Computed values

- In4Bi (C2/m): PBEsol smallest separation between any bismuth atom and another atom 3.310 Å
- Ca2BiTaO6 (C2/m): r²SCAN smallest separation between any bismuth atom and another atom 2.317 Å